- CaZrO (P4/nmm): r2SCAN formation energy per atom -2.1 eV atom⁻¹